{"formula": "beta-tungsten monoboride", "sg": "Cmcm", "xc": "r2SCAN", "remark": "without LO-TO splitting", "highest zone-center phonon frequency [cm-1]": 670}
{"formula": "K2Na3P3O10", "sg": "C2/c", "xc": "r2SCAN", "remark": "without LO-TO splitting", "highest zone-center phonon frequency [cm-1]": 1197}
{"formula": "V2AlC MAX phase", "sg": "P63/mmc", "xc": "r2SCAN", "remark": "without LO-TO splitting", "highest zone-center phonon frequency [cm-1]": 700}
{"formula": "Ca2ZnPN", "sg": "P21/m", "xc": "r2SCAN", "remark": "without LO-TO splitting", "highest zone-center phonon frequency [cm-1]": 627}
{"formula": "Li4Y3BiSe8", "sg": "R-3m", "xc": "r2SCAN", "remark": "without LO-TO splitting", "highest zone-center phonon frequency [cm-1]": 265}
{"formula": "CsP7", "sg": "Pbcm", "xc": "r²SCAN+rVV10", "remark": "without LO-TO splitting", "highest zone-center phonon frequency [cm-1]": 487}
{"formula": "ZrTe", "sg": "P-6m2", "xc": "r2SCAN", "remark": "without LO-TO splitting", "highest zone-center phonon frequency [cm-1]": 203}
{"formula": "CuScS2", "sg": "C2/m", "xc": "r2SCAN", "remark": "without LO-TO splitting", "highest zone-center phonon frequency [cm-1]": 355}
{"formula": "NiMn(SeO4)2", "sg": "P-3m1", "xc": "r²SCAN+U", "remark": "has imaginary modes; without LO-TO splitting", "highest zone-center phonon frequency [cm-1]": 964}
{"formula": "CaN2", "sg": "I4/mmm", "xc": "r2SCAN", "remark": "without LO-TO splitting", "highest zone-center phonon frequency [cm-1]": 1520}
{"formula": "Cd2Ru(CN)6 (cadmium hexacyanoruthenate(II))", "sg": "P-31m", "xc": "r2SCAN", "remark": "without LO-TO splitting", "highest zone-center phonon frequency [cm-1]": 2167}
{"formula": "La2FeGeO6", "sg": "P-1", "xc": "r²SCAN+U", "remark": "without LO-TO splitting", "highest zone-center phonon frequency [cm-1]": 701}
{"formula": "BiAlSeCl4", "sg": "I-4", "xc": "r²SCAN+rVV10", "remark": "without LO-TO splitting", "highest zone-center phonon frequency [cm-1]": 520}
{"formula": "AlZr3N2", "sg": "P63/mmc", "xc": "r2SCAN", "remark": "without LO-TO splitting", "highest zone-center phonon frequency [cm-1]": 500}
{"formula": "SrCoP2O7", "sg": "P21/c", "xc": "r²SCAN+U", "remark": "without LO-TO splitting", "highest zone-center phonon frequency [cm-1]": 1169}
{"formula": "CsSmMnSe3", "sg": "Cmcm", "xc": "r²SCAN+rVV10", "remark": "without LO-TO splitting", "highest zone-center phonon frequency [cm-1]": 255}